Calculated properties

KLi2VO4 (I-42m); r²SCAN; CBM effective mass 4.32 m_e
tetragonal FrTl2NbSe4 (I-42m); PBEsol; CBM effective mass 0.95 m_e